Computed values

[r²SCAN] amorphous In-Ga-Zn oxide (In:Ga:Zn = 3:2:1), In atom (neighbours O at 2.09, 2.13, 2.15, 2.18 and 2.19 Å; nearest metal In at 3.24 Å; 2.34 Å from the defect) at an O vacancy (charge +1; the missing O was bonded to 3 In; nearest metals In at 2.1 Å, In at 2.2 Å, In at 2.3 Å, Ga at 3.0 Å and Ga at 3.4 Å) (remark: a learned potential made the glass; it may ionize in a larger cell; this form is never the stable one in HSE06): s-projected atomic spin population (PAW sphere) = 0.006 electrons, p-electron spin moment of the atom within its PAW sphere = 0.005 electrons, net spin of d character in the atom's projector augmented-wave sphere = 0.003 electrons
[HSE06-D3(BJ)//r²SCAN+rVV10] hydroxylated m-ZrO2(-111) with 4.5 bridging OH groups per nm², reaction O-H* + O-Hf(NEtMe)3* → (O)2Hf(NEtMe)2* + HNEtMe (later ligand exchange; following O-H* + Hf(NEtMe)4 → O-Hf(NEtMe)3* + HNEtMe; the grafted Hf is bonded to two O of the surface), surface cell area 1.33 nm² (remark: not checked against measurements): reaction energy to the separated products at the best site found = 0.95 eV, reaction energy, final state = products on the surface before desorption = 0.94 eV
[ωB97M-V//ωB97X-D3(BJ)] the gas-phase dissociation HfCpMe⁻ → HfCp + CH3⁻ (remark: not checked against measurements): ΔE of dissociation at 0 K = 3.43 eV
[r²SCAN+rVV10] w-AlN:Dy with Dy at 16.7% of cation sites, zero stress, one Al40Dy8N48 special quasirandom structure (SQS): cell volume divided by the number of cation sites = 22.86 Å³, unit-cell c/a ratio = 1.578, average internal parameter u = 0.3859
[optB88-vdW//rev-vdW-DF2] reaction Al(N(CH3)2)(Me-amd)* → Al(Me-amd)* + N(CH3)2* on Al-terminated θ-CuAl2(001), Me-amd: N,N'-dimethylacetamidinate (remark: this method puts whole depositions too far uphill): Δ_rE for separately adsorbed species = 0.12 eV
[r²SCAN] α-GaN, ruthenium interstitial defect (Ru_i), at the energy minimum of the migration path (remark: not checked against measurements): lowest principal value of the force dipole tensor at defect charge q = +2, Fermi level at the top of the valence band (positive when it dilates the crystal) = 8.6 eV, middle eigenvalue of the elastic dipole tensor, charge state +2, E_F at the valence band maximum (positive for lattice expansion) = 22.1 eV, highest principal component of the elastic dipole tensor, P_max (charge state +2, Fermi level at the valence band maximum, positive for expansion of the host) = 22.1 eV
[PBE0-D3(BJ)/SMD//B3LYP-D4] Si–O bond-breaking step in the wet etching of SiO2 (modeled by the Si(OH)2F-OSi(OH)3 cluster) by aqueous HF with acetic acid, 3 additional explicit water molecules, 1 M preassociated etchant, associative pathway (remark: this method missed its lab check): free energy of the product complex with respect to the isolated reactants at 25 °C = -3.0 kJ mol⁻¹
[r²SCAN+rVV10] PCl3 adsorbed on bare anatase TiO2(101), coverage 0.86 per nm², intact (remark: not checked against measurements; at best metastable, as a reacted form is lower in r2SCAN+rVV10): E_ads (negative for stable adsorption) = -0.73 eV